amorphous Si₃N₄ with 4.3×10¹⁴ cm⁻² NH₂ and 4.3×10¹⁴ cm⁻² NH, H2O adsorbed on a full inhibitor layer of benzenethiol (bound by PhSH + NH2* → C6H5S* + NH3; 3.4 per nm²), lateral cell area 1.16 nm², under 10 Pa of gas; transition-state theory on optB88-vdW//r2SCAN+rVV10 (remark: r2SCAN+rVV10 missed its lab check on layers' densities and losses; one patch of a glass that a learned potential made; the slab has a lower form); log10 of the equilibrium fractional coverage by the intact molecule, ignoring reactions (250 °C) -9.2
clean (110) facet of W, Mo(CO)6 adsorbed on a full inhibitor layer of ethanol (bound by EtOH → C2H5O* + ½ H2; 6.7 per nm²), lateral cell area 1.48 nm², under 10 Pa of gas; transition-state theory on rev-vdW-DF2//r2SCAN+rVV10 (remark: not checked against measurements; it binds more strongly between the inhibitors; with estimated vibrations); log10 of the equilibrium fractional coverage by the intact molecule, ignoring reactions (250 °C) -10.0
amorphous SiO₂ film surface with an areal OH density of 4.1/nm², Mo(C6H6)2 adsorbed on a full inhibitor layer of (dimethylamino)trimethylsilane (bound by SiMe3(NMe2) + H* → SiC3H9* + C2H7N; 2.8 per nm²), lateral cell area 1.45 nm², under 10 Pa of gas; transition-state theory on rev-vdW-DF2//r2SCAN+rVV10 (remark: not checked against measurements; a structure isn't fully relaxed; one patch of a glass that a learned potential made; the slab has a lower form; with estimated vibrations); log10 of the equilibrium fractional coverage by the intact molecule, ignoring reactions (250 °C) -8.4
clean (110) facet of Mo, MoCl5 adsorbed on a full inhibitor layer of pentanenitrile (bound by BuCN → C5H8N* + ½ H2; 2.6 per nm²), lateral cell area 1.54 nm², under 10 Pa of gas; transition-state theory on r2SCAN+rVV10 (remark: not checked against measurements; with estimated vibrations); log10 of the equilibrium fractional coverage by the intact molecule, ignoring reactions (400 °C) 0.0
bare Ru(0001), tetrakis(ethylmethylamido)hafnium adsorbed on a full inhibitor layer of butanal (bound by butanal → C4H7O* + ½ H2; 3.8 per nm²), less one molecule per cell,, 1.57 nm² cell, gas at 10 Pa; transition-state theory on optB88-vdW//r2SCAN+rVV10 (remark: not checked against measurements; with estimated vibrations); log10 of the equilibrium fractional coverage by the intact molecule, ignoring reactions (250 °C) -4.4
amorphous HfO₂ film surface with an areal OH density of 6.7/nm², HfI4 adsorbed on a full inhibitor layer of butanethiol (bound by BuSH + OH* → C4H9S* + H2O; 3.3 per nm²), lateral cell area 1.19 nm², under 10 Pa of gas; transition-state theory on HSE06-D3(BJ)//r2SCAN+rVV10 (remark: not checked against measurements; one patch of a glass that a learned potential made; with estimated vibrations); log10 of the equilibrium fractional coverage by the intact molecule, ignoring reactions (250 °C) 0.0
clean (100) surface of TiN, tricarbonyl(trimethylenemethane)ruthenium adsorbed on a full inhibitor layer of pyrrole (bound by pyrrole → C4H4N* + ½ H2; 3.9 per nm²), less one molecule per cell,, lateral cell area 1.78 nm², under 10 Pa of gas; transition-state theory on rev-vdW-DF2//r2SCAN+rVV10 (remark: not checked against measurements; the inhibitors move aside, over an unknown barrier; with estimated vibrations); log10 of the equilibrium fractional coverage by the intact molecule, ignoring reactions (250 °C) -5.3
amorphous Ta2O5 with 4.7 OH per nm², carrying the product of O-H* + Ru(EtCp)2 → O-Ru(EtCp)* + EtCpH, H2 adsorbed, 1.27 nm² cell, gas at 10 Pa; transition-state theory on ωB97M-V//r2SCAN+rVV10 (remark: not checked against measurements; one patch of a glass that a learned potential made; the adsorbed molecule has a nearly broken bond; the slab has a lower form); log10 of the equilibrium fractional coverage by the intact molecule, ignoring reactions (250 °C) -5.9
amorphous Al₂O₃ film surface with an areal OH density of 7.2/nm², MoOF4 adsorbed on a full inhibitor layer of (dimethylamino)trimethylsilane (bound by SiMe3(NMe2) + H* → SiC3H9* + C2H7N; 2.7 per nm²), less one molecule per cell,, lateral cell area 1.11 nm², under 10 Pa of gas; transition-state theory on optB88-vdW//r2SCAN+rVV10 (remark: not checked against measurements; one patch of a glass that a learned potential made; the slab has a lower form; with estimated vibrations); log10 of the equilibrium fractional coverage by the intact molecule, ignoring reactions (400 °C) -2.7
H/4H-SiC(0001) (one H on every first-layer Si), bis(ethylcyclopentadienyl)ruthenium adsorbed, lateral cell area 0.98 nm², under 10 Pa of gas; transition-state theory on optB88-vdW//r2SCAN+rVV10 (remark: not checked against measurements; crowded by its periodic images; on the hexagonally stacked one of this polytype's two terraces); log10 of the equilibrium fractional coverage by the intact molecule, ignoring reactions (250 °C) -5.2
clean (111) facet of Cu, butanethiol adsorbed, lateral cell area 0.88 nm², under 10 Pa of gas; transition-state theory on rev-vdW-DF2//r2SCAN+rVV10 (remark: this method missed its lab check on desorption); log10 of the equilibrium fractional coverage by the intact molecule, ignoring reactions (250 °C) -5.0
Si(100)-(2×1), with one H on each dimer atom, trimethoxy(propyl)silane adsorbed, 1.18 nm² cell, gas at 10 Pa; transition-state theory on rev-vdW-DF2//r2SCAN+rVV10 (remark: not checked against measurements); log10 of the equilibrium fractional coverage by the intact molecule, ignoring reactions (250 °C) -9.8
Cu₂O(100) slab with 5.6 bridge-bonded OH per nm² (native Cu oxide model), H2 adsorbed on a full inhibitor layer of bis(dimethylamino)dimethylsilane (bound by SiMe2(NMe2)2 + H* → SiC4H12N* + C2H7N; 1.4 per nm²), lateral cell area 1.43 nm², under 10 Pa of gas; transition-state theory on HSE06-D3(BJ)//r2SCAN+rVV10 (remark: r2SCAN+rVV10 missed its lab check on layers' densities and losses); log10 of the equilibrium fractional coverage by the intact molecule, ignoring reactions (250 °C) -8.6
AlN(0001) with 75% of the surface Al atoms bearing NH₂ and 25% bearing NH₃, 3-hexyne adsorbed, lateral cell area 1.00 nm², under 10 Pa of gas; transition-state theory on optB88-vdW//r2SCAN+rVV10 (remark: not checked against measurements; the polar slab has an unscreened field); log10 of the equilibrium fractional coverage by the intact molecule, ignoring reactions (250 °C) -7.0
hydroxylated monoclinic ZrO₂ (-111) surface with a bridging OH density of 4.5 nm⁻², MoCl5 adsorbed on a full inhibitor layer of acetylacetone (enol) (bound by Hacac + OH* → C5H7O2* + H2O; 3.0 per nm²), lateral cell area 1.33 nm², under 10 Pa of gas; transition-state theory on r2SCAN+rVV10 (remark: not checked against measurements; the adsorbed precursor is ionized, so this holds only at about one per cell; with estimated vibrations); log10 of the equilibrium fractional coverage by the intact molecule, ignoring reactions (400 °C) -8.2
amorphous TiO₂ film surface with an areal OH density of 4.1/nm², HfCl4 adsorbed on a full inhibitor layer of butylphosphonic acid (bound by BuPO3H2 + OH* → PC4H10O3* + H2O; 3.4 per nm²), lateral cell area 1.46 nm², under 10 Pa of gas; transition-state theory on ωB97M-V//r2SCAN+rVV10 (remark: not checked against measurements; one patch of a glass that a learned potential made; with estimated vibrations); log10 of the equilibrium fractional coverage by the intact molecule, ignoring reactions (250 °C) 0.0